First-principles data

Calculations on LiClF$_4$ (I$\bar{4}$) with RS-DDH yield a computed band gap of 8.25 eV.

Calculations on Cs2PbBrI3 (Immm) with DFT-r2SCAN yield a lowest optical phonon at the zone centre (negative if imaginary) of 13.60 cm⁻¹, a mean electronic relative permittivity of 3.741 and a long-wavelength refractive index (mean over directions) of 1.934.

With DFT-r2SCAN, we obtain for VWTaO$_6$ (P4$_2$nm) (remark: not the ground state) a density of 8.408 g/cm³, a mean distance to the nearest neighbour of 1.968 Å, a lattice constant a of 4.758 Å, a lattice constant c of 8.927 Å and a mean distance from the W site to its 6 nearest neighbours of 1.981 Å.

Calculations on LiInS$_2$ (P$\bar{3}$m1) with DFT-PBEsol yield a computed smallest direct gap of 2.386 eV. In the lab, LiInS2 (Pna21) shows a band gap of 3.56 eV (298 K).

Calculations on Sr$_2$Pt$_2$InSi (P4mm) with DFT-r2SCAN yield a density of states within about 0.2 eV of the Fermi level of 0.638 states/eV per atom, a Drude plasma energy (mean over directions) of 4.247 eV, a Drude plasma energy (in the basal plane) of 4.772 eV, a Drude plasma energy (along c) of 2.926 eV, a resistivity times mean free path, ρλ (mean over directions) of 15.07 10⁻¹⁶ Ω m² and a resistivity times mean free path, ρλ (in the basal plane) of 12.12 10⁻¹⁶ Ω m².

Calculations on Cd$_2$YSnN (P4/mmm) with PET-OMat-S (machine-learned potential) yield an elastic constant C44 of 31.48 GPa, a Poisson's ratio (Hill average) of 0.313, a longitudinal speed of sound in a polycrystal of 3.955 km/s, a transverse speed of sound in a polycrystal of 2.065 km/s and an elastic Debye temperature of 249.0 K.

Calculations on Pd$_4$S (P$\bar{4}$2$_1$c) (uniaxial [100] strain of +1.2%) with DFT-r2SCAN yield a lowest optical phonon at the zone centre (negative if imaginary) of 56.14 cm⁻¹.

With mBEEF, we obtain for SrSiNb$_2$O$_8$ (C2/m) a computed band gap of 4.70 eV.

With DFT-r2SCAN, we obtain for ZrPb3O8 (C222) (remark: doubtful) a hole mass (harmonic mean over directions) of 2.069 m_e.

With optB86b-vdW, we obtain for Pb$_2$MgSnTe$_4$ (R3m) a computed band gap of 0.42 eV.

Calculations on Sr$_2$H$_4$SeS$_3$ (Cm) (uniaxial [001] strain of -2%) with rVV10 yield a computed band gap of 2.95 eV.

Calculations on RbBaSrO6I (R3) (on the lattice of CsBaSrO6I) with CAM-B3LYP yield a computed band gap of 6.99 eV.

Calculations on TaGa2Al3 (P-4m2) with r²SCAN+SOC yield a density of states within about 0.2 eV of the Fermi level of 0.438 states/eV per atom.

With AM05, we obtain for B19 TiAu (Pmma) (+1% isotropic strain within the (001) plane) a magnetic moment of 0.22 μB per atom.

With DFT-r2SCAN, we obtain for CdPb$_3$Sn$_2$S$_6$ (Pm) (6 GPa) (remark: without LO-TO splitting) a highest zone-center phonon of 272 cm⁻¹.

Calculations on CsRb2ReO4 (I-4) (+2.4% biaxial strain in the (001) plane) with OFR2 yield a volume of 21.7 Å³ per atom.

Calculations on CsK3S2 (P-4m2) with B1WC yield a computed smallest direct gap of 3.196 eV.

Calculations on Mg2Pb2SnS5 (R3m) (at 2 GPa) with DFT (LDA) (remark: doubtful: the gap is so narrow that the bands may be crossed or inverted) yield a computed band gap of 0.11 eV.

Calculations on HgZn$_2$S$_2$Se (Imm2) with DFT-r2SCAN yield a hole mass (harmonic mean over directions) of 0.277 m_e.

Calculations on CsVSe$_2$ (C2/c) with v2-sregTM yield a density of states within about 0.2 eV of the Fermi level of 0.674 states/eV per atom, a spin polarisation near the Fermi level of -39.71 % and a largest spin moment on one atom of 0.952 μB.

Calculations on GaAlInBP$_4$ (Pm) with DFT-PBEsol yield an energy of mixing from GaAl2BP4 and GaIn2BP4 in the Amm2 structure of 11.20 meV/atom.

With DFT-r2SCAN, we obtain for Ag$_2$ZnPbTe$_4$ (I$\bar{4}$2m) a volume of 33.0 Å³ per atom.

Calculations on BaTiN2 (P4/nmm) with DFT-HSE06 yield a computed band gap of 1.69 eV.

With DFT-PBEsol, we obtain for TiTaNbMo3 (Cmm2) a density of states within about 0.2 eV of the Fermi level of 0.923 states/eV per atom, a shear modulus (Hill average) of 70.54 GPa, a Young's modulus (Hill average) of 191.0 GPa, a Drude plasma energy (mean over directions) of 6.739 eV, a resistivity times mean free path, ρλ (mean over directions) of 7.024 10⁻¹⁶ Ω m² and a Poisson's ratio (Hill average) of 0.354.

Calculations on YAgZrS$_4$ (Imma) with PET-OMAD-S+D3(BJ) (machine-learned potential) yield a bulk modulus of 77 GPa.

Calculations on anti-CdI2-type Ta$_2$C (+1.6% equibiaxial strain in (11$\bar{2}$0), other strain components zero) with r²SCAN+SOC yield a density of states within about 0.2 eV of the Fermi level of 0.194 states/eV per atom, an energy relative to the unstrained cell of 13.76 meV/atom and a mean in-plane stress, positive in tension of 9.676 GPa.

Calculations on In$_6$PSb$_5$ (C222) (1 GPa) with DFT-r2SCAN yield a longest distance from In to its first shell of neighbours of 2.828 Å and a change in volume of -2.012 %.

With PET-OMat-S (machine-learned potential), we obtain for Mg$_3$BN$_3$ (P4/mmm) a bulk modulus of 111 GPa.

With DFT (LDA), we obtain for MgSc$_2$Ru (P4/mmm) a formation energy of -0.39 eV per atom.

With CHGNet 0.3.0 (machine-learned potential), we obtain for CoGe2 (Cmce) (remark: without LO-TO splitting) a highest zone-center phonon of 176 cm⁻¹.

With optB86b-vdW, we obtain for ordered TaW$_{0.5}$Mo$_{0.5}$ (Fm$\bar{3}$m) a formation energy of -0.14 eV per atom.

Calculations on AgAl (Pm) with DFT-PBEsol yield a density of states within about 0.2 eV of the Fermi level of 0.281 states/eV per atom.